ZrSb (P63/mmc) by r2SCAN+rVV10 -> unscreened Drude plasma energy 3.35 eV, lowest unscreened intraband plasma energy over electric-field directions 2.70 eV, position of the lowest plasmon resonance 16.98 eV, solar absorptance at zero transmittance 52 %, luminous transmittance of a 10 nm thick film 29 %, spectral extent of optical hyperbolicity 0.00 eV
C20H24Mo2N2O8 (P-1) by r2SCAN+rVV10 -> bulk modulus divided by modulus of rigidity 1.94, longitudinal sound velocity 3.46 km/s, shear-wave speed cs 1.91 km/s, average sound velocity 2.13 km/s, Debye temperature 299 K, minimum phonon thermal conductivity 0.90 W m⁻¹ K⁻¹
Bi2S3 (bismuth sulfide) (R-3m) by HSE06 -> calculated band-gap energy 1.28 eV; vs expt.: Bi2S3 (orthorhombic, Pnma): band gap = 1.26 eV (indirect)
Ga2BiAs (R3m) by r2SCAN+rVV10 -> K0 56 GPa